Compound; Symmetry; Method; Remark; Energy of mixing from YAgSSe and YAgTeSe in the Cmm2 structure [meV/atom]
monoclinic Y2Ag2TeSSe2; Cm, no. 8; HSE06; doubtful: it includes the strain energy of another functional's geometry; 5.950